AlN:O (P63mc, [O] = 1.3×10²¹ cm⁻³, 2.78% of N sites), periodic array of neutral dopants, at the undoped r2SCAN lattice, no spin-orbit coupling; LAK on r2SCAN geometries (remark: the same calculation in HSE06 missed its lab check); optical effective mass along c (undoped host with as many electrons in rigid bands): 0.460 m_e; optical effective mass perpendicular to c (undoped host with as many electrons in rigid bands): 0.524 m_e
OH-terminated α-cristobalite SiO2(101) with 4.9 OH nm⁻² as single silanols, reaction O-P(NMe2)2* + H2O → O-P(NMe2)(OH)* + HNMe2 (co-reactant's ligand exchange; following O-H* + P(NMe2)3 → O-P(NMe2)2* + HNMe2; the grafted P is bonded to one O of the surface), 1.63 nm² cell; transition-state theory on r2SCAN+rVV10 (remark: this method missed its lab check on barriers; a higher saddle may lie on the way; a lower path may exist); log10 of the rate constant of crossing the barrier in s⁻¹ (from the adsorbed state, 300 °C): -0.6; log10 of the rate constant of crossing the barrier in s⁻¹ (from the adsorbed state, 400 °C): 1.5
tellurantimony (Sb2Te3), interstitial cobalt atom (Co_i); HSE (remark: a lower state may be missing; a further charge may be stable; this method missed its lab check); highest stable charge: 1 e; lowest stable charge: 0.00 e
AlN [P63mc], ordered alloy formed by replacing 1 out of every 8 N atoms with Bi, wurtzite structure, neutral Al8N7Bi cell of symmetry P3m1, in shear on (10-10) along [-12-10], other stresses relaxed; r²SCAN; strain energy (at 15.5% shear strain): 67.3 meV/atom; strain energy (at 17.5% shear strain): 80.7 meV/atom
layer of adsorbed CN on the Al/Cu-terminated (001) facet of η2-CuAl (lattice axes ordered b < c < a), 1.23 nm² cell; rev-vdW-DF2 (remark: not checked against measurements; the surface itself rearranges; at best metastable in rev-vdW-DF2; may be far too high, as forms that rebuild the surface were set aside); mean formation energy per adsorbate (8.1 per nm², against CH4(g), NH3(g) and H2(g)): 2.47 eV; mean formation energy per adsorbate (10.6 per nm², against CH4(g), NH3(g) and H2(g)): 2.82 eV
Ba/Ta co-substituted Hf0.5Zr0.5O2 (monoclinic, P21/c) with cation fractions of 3.12% and 6.25%, respectively, stress-free, one quasi-random Zr15Hf14Ta2BaO64 cell; DFT-LDA (remark: not checked against measurements); mean optical permittivity: 5.23
Ir(C2H4)2(acac) adsorbed on Ir(111) precovered with 5.0 C2H5 per nm², 1.61 nm² cell, acac: acetylacetonate; rev-vdW-DF2 (remark: this method missed its lab check on clean surfaces); adsorption energy (negative if bound): -0.78 eV
cubic In2O3, substitutional nitrogen on the oxygen site (N_O), net spin 2 μB at charge +3 and 1 μB at charge +2; HISS (remark: such barriers missed their lab check, and real ones can be far lower); Marcus capture barrier (electron capture at charge +3): 0.01 eV
a single Mn adatom on Au(111) under 3% of biaxial compression; r2SCAN+rVV10; distance to the nearest Au atom (at the easiest hop's saddle): 2.54 Å; height above the clean surface's outermost atom (at the easiest hop's saddle): 1.92 Å; Bader charge (at the easiest hop's saddle): 0.89 e; magnitude of its Hirshfeld spin moment (at the easiest hop's saddle): 4.87 μB
cubic W [Im-3m], substitutional calcium impurity (Ca_W); optB86b-vdW on r2SCAN geometries (remark: not checked against measurements); solution energy (against bulk Ca): 2.89 eV
ZrO2(-111) (monoclinic, clean surface), surface O atom (bonded to 2 Zr, and to Co of the adsorbate; level with the adsorbate-free surface's top heavy atom) beside reacted dicobalt hexacarbonyl tert-butylacetylene (rearranged), coverage 0.75 per nm²; r2SCAN ΔSCF on r2SCAN+rVV10 geometries (remark: its lab check passed, but had no case like this; other products may be lower); core-level O 1s binding energy (from the vacuum level of the adsorbate-free surface, calibrated to one measured line): 534.77 eV; core-level O 1s binding-energy shift (relative to the substrate's own line): -0.38 eV; initial-state part of the O 1s shift (relative to the substrate's own line): -0.26 eV; final-state (screening) part of the O 1s shift (relative to the substrate's own line): -0.12 eV
ClF3-adsorbed hydroxylated bixbyite Y2O3 (111) surface, 3.1 bridging OH groups/nm², coverage 0.52 per nm², intact; RPBE-D3//r2SCAN+rVV10 (remark: not checked against measurements; at best metastable, as a reacted form is lower in r2SCAN+rVV10); adsorption energy (negative if bound): -1.97 eV
an O vacancy with added H near the interface of Al2O3 on Ga-terminated GaAs(001), 0.1 Å into the amorphous Al2O3 from interface 1, the upper cation-terminated (001) face of GaAs against Al2O3; HISS (remark: one site in one model; one charge is only metastable; the same calculation in HSE06 missed its lab check); transition level above valence band of GaAs (+1/0): 1.66 eV
amorphous HfO2 with 6.7 OH per nm², then modified (added HCl: 3.3 per nm²), recoil ejection of HfCl(OH2) from the surface, kick along the outward normal to the group fragment of 1 Hf, 1 Cl, 1 O and 2 H as a whole, which has 5 Hf-O bonds to the surface and whose Hf lies 2.37 Å below the highest atom, 1.19 nm² cell at 0 K; r2SCAN molecular dynamics (remark: not checked against measurements; a learned potential made the glass); outward kinetic energy left to the HfCl(OH)3(OH2) once it has escaped (estimated after a recoil of 17.02 eV): 4.54 eV; outward kinetic energy left to the HfCl(OH)3(OH2) once it has escaped (estimated after a recoil of 28.36 eV): 12.74 eV
hexagonal TaB2 [P6/mmm], interstitial indium atom (In_i); PBEsol on r2SCAN geometries (remark: not checked against measurements; it pushes an atom of B off its site); solution energy (against bulk In): 12.62 eV
near-interface Ga dangling bond with three N back-bonds at Si3N4/GaN(1-100), 0.6 Å into the GaN from interface 1; HSE (remark: one site in one model; this method missed its lab check); isotropic Ga-69 hyperfine coupling of the atom with the most spin (charge state 0): 3910.0 MHz
diamond cubic Si, complex formed by a substitutional aluminum impurity and a substitutional aluminum impurity (Al_Si–Al_Si), net spin 1 μB at charge -1 and 0 μB at charge -2; HSE (remark: the pair isn't bound at some charges; from an extrapolated curve; such barriers missed their lab check, and real ones can be far lower); classical capture barrier from the configuration-coordinate curves (hole capture at charge -2): 1.79 eV
Cl elimination from cyclo[CH(SiCl2)CHCHCHCH]* to cyclo[CH(SiCl)CHCHCHCH]* + Cl* on HfSi(210) with Si termination (axes b < c < a); rev-vdW-DF2 (remark: not checked against measurements); reaction energy (each species adsorbed separately): -0.41 eV
interstitial H near the interface of SiO2 on relaxed Si0.75Ge0.25(001), 8.6 Å into the Si0.75Ge0.25 from interface 1, bonded to 2 Si at charge +1, bonded to 1 Si at charge -1; r²SCAN (remark: one site in one model; a metastable level in HSE06; the same calculation in HSE06 missed its lab check); transition level above valence band of Si0.75Ge0.25 (+1/0): 0.48 eV
a-InZnO (In:Zn = 1:2), Zn atom (bonded to 4 O and 1 H; to 4 O without the defect; 1.96 Å from the defect) at interstitial H (charge -1; as H on metal; nearest metals Zn at 1.7 Å, Zn at 2.0 Å, In at 2.0 Å, In at 2.8 Å and Zn at 3.3 Å); r²SCAN (remark: such values missed their lab check; a learned potential made the glass; it may ionize in a larger cell; usually not the lowest form at this charge); quadrupole coupling C_Q of ⁶⁷Zn: -18.5 MHz; field-gradient asymmetry η: 0.55
reaction Ru(acac)2(CO)2* → Ru(CH3C(O)CHC(CH2)O)(acac)(CO)2* + H* on Ru(10-15), acac: acetylacetonate; optB88-vdW//rev-vdW-DF2 (remark: this method puts whole depositions too far uphill); reaction energy (each species adsorbed separately): -1.73 eV
decomposition of chemisorbed or physisorbed SiF2I2 to surface-bound SiF2I and I on Si/Ti-terminated Ti5Si3(0001); r2SCAN+rVV10//rev-vdW-DF2 (remark: not checked against measurements; run without spin, with rev-vdW-DF2's change with spin added; the program warned about an electronic state; an adsorbate has partly split); reaction energy (each species adsorbed separately): -2.05 eV
gaseous IrCp(N2), name: (cyclopentadienyl)(dinitrogen)iridium; binary-encounter-Bethe (BEB) theory on G0W0 levels//ωB97X-D3(BJ) (remark: not checked against measurements); peak total electron-impact ionization cross section: 23.3 Å²; electron energy at the peak of the ionization cross section: 72 eV
a-GaZnO (Ga:Zn = 5:1), Ga atom (bonded to 4 O at 1.81 to 1.93 Å), defect-free, quenched sample 4; r²SCAN (remark: such values missed their lab check; a learned potential made the glass); quadrupole coupling C_Q of ⁷¹Ga: 19.7 MHz; field-gradient asymmetry η: 0.13